r2SCAN+D4 gives a neutral Cu vacancy (V_Cu) (next to 10 Cu and 2 Si) in Cu5Si [P-62m, no. 189] (cell size N_atoms = 36) an average DOS within approximately ±0.4 eV of the Fermi level of 0.316 states/eV per atom.
hybrid DFT (HSE06) gives a Ti-on-Hf substitution (Ti_Hf) in MgHfPd2 [Fm-3m, no. 225] (1 in every 8 substituted) an average DOS within approximately ±0.4 eV of the Fermi level of 0.509 states/eV per atom.
rSCAN gives Nb substituting for Sn in CoSn2 [I4/mcm] (25% Nb) an average DOS within approximately ±0.4 eV of the Fermi level of 0.631 states/eV per atom.
HISS gives a Zr-on-Sc substitution (Zr_Sc) (16-fold site) in Sc3Pt7Si4 [P-1, no. 2] (1 in every 6 substituted) an average DOS within approximately ±0.4 eV of the Fermi level of 0.295 states/eV per atom.
HSE12s gives TaNi2Te2 [Pnma, no. 62] an average DOS within approximately ±0.4 eV of the Fermi level of 0.353 states/eV per atom.
HSE12s gives Ag substituting for Mg in Mg2In3MnS8 [R-3m] (1 in 4) an average DOS within approximately ±0.4 eV of the Fermi level of 0.129 states/eV per atom, an electron spin polarization in an energy window around EF of 80.81 %, a M_tot per cell of 7 μB and a largest atomic spin magnetic moment of 4.376 μB.
hybrid DFT (HSE06) predicts that a Zn-on-Al substitution (Zn_Al) (12-fold site) in YCoAl5 [P4/mmm, no. 123] (1 in every 20 substituted) (remark: doubtful: the k-mesh, or the interpolation on it, may be too coarse) has an average DOS within approximately ±0.4 eV of the Fermi level of 0.224 states/eV per atom.
r2SCAN+SOC gives an Ag-on-Rh substitution (Ag_Rh) in YRhBi2 [C2/m, no. 12] (1 in every 8 substituted) (remark: doubtful: the cells may differ in a second way, such as a distortion that only some of them made, so their differences needn't come from the stated change) an average DOS within approximately ±0.4 eV of the Fermi level of 0.522 states/eV per atom.
DFT (r2SCAN) gives neutral antisite Pt on the Ge sublattice (Pt_Ge) in YPt2Ge [P63/mmc, no. 194] (cell size N_atoms = 32) an average DOS within approximately ±0.4 eV of the Fermi level of 0.424 states/eV per atom.
DFT (r2SCAN) gives TiTaCo2Al4 [Pmm2, no. 25] an average DOS within approximately ±0.4 eV of the Fermi level of 0.465 states/eV per atom.
DFT (PBEsol) predicts that a Ga-on-Au substitution (Ga_Au) in Sr2Pt3AuSi4 [P-4m2, no. 115] (1 in every 4 substituted) has an average DOS within approximately ±0.4 eV of the Fermi level of 0.404 states/eV per atom.
GAM gives a S-on-O substitution (S_O) (next to 4 Lu) in pyrochlore Lu2Ir2O7 (1 in every 28 substituted) an average DOS within approximately ±0.4 eV of the Fermi level of 0.471 states/eV per atom.
SG4 predicts that a Sn-on-Ta substitution (Sn_Ta) in 2Ha-TaSe2 (1 in every 8 substituted) (remark: doubtful: the cell's symmetry or starting geometry may have kept it from a lower structure) has an average DOS within approximately ±0.4 eV of the Fermi level of 0.621 states/eV per atom.
HISS gives a neutral La vacancy in LaHfNbN3 [P21/m] (24-atom cell) an average DOS within approximately ±0.4 eV of the Fermi level of 0.268 states/eV per atom.
HSEsol gives Sc5Ir3 [P63/mcm, no. 193] an average DOS within approximately ±0.4 eV of the Fermi level of 0.597 states/eV per atom.
DFT (LDA) gives Pd2AgTe4 [I41/amd] an average DOS within approximately ±0.4 eV of the Fermi level of 0.574 states/eV per atom.
OFR2 gives a Sb-on-Ge substitution (Sb_Ge) (next to 2 Ni and 1 Pt) in Zr2PtNiGe4 [Pm, no. 6] (1 in every 16 substituted) an average DOS within approximately ±0.4 eV of the Fermi level of 0.510 states/eV per atom.
r2SCAN+rVV10 gives HfZrIrCo [F-43m, no. 216] (remark: not the ground state) an average DOS within approximately ±0.4 eV of the Fermi level of 0.510 states/eV per atom, an electron spin polarization in an energy window around EF of 36.57 % and a largest atomic spin magnetic moment of 1.700 μB.
DFT (r2SCAN) gives a Zr-on-Ta substitution (Zr_Ta) in TaNb2Ru5 [Pbam, no. 55] (1 in every 4 substituted) an average DOS within approximately ±0.4 eV of the Fermi level of 0.535 states/eV per atom.
r2SCAN+D4 predicts that neutral antisite Ba on the La sublattice (Ba_La) in BaLaTe2 [P4/mmm, no. 123] (cell size N_atoms = 32) has an average DOS within approximately ±0.4 eV of the Fermi level of 0.514 states/eV per atom.
r2SCAN+SOC predicts that a Rh-on-Ta substitution (Rh_Ta) in D022 TaPd3 (1 in every 9 substituted) has an average DOS within approximately ±0.4 eV of the Fermi level of 0.448 states/eV per atom.
DFT (r2SCAN) gives an Ag-on-Cu substitution (Ag_Cu) in La5CuBi3 [P63/mcm, no. 193] (1 in every 4 substituted) an average DOS within approximately ±0.4 eV of the Fermi level of 0.993 states/eV per atom.
hybrid DFT (HSE06) predicts that a Pt-on-Al substitution (Pt_Al) in AlB2 [P6/mmm, no. 191] (1 in every 24 substituted) has an average DOS within approximately ±0.4 eV of the Fermi level of 0.116 states/eV per atom.
N12 gives neutral antisite Pt on the Zn sublattice (Pt_Zn) (site 2 of 3) in La2Pt3Zn4In [P-4m2, no. 115] (cell size N_atoms = 30) an average DOS within approximately ±0.4 eV of the Fermi level of 0.558 states/eV per atom.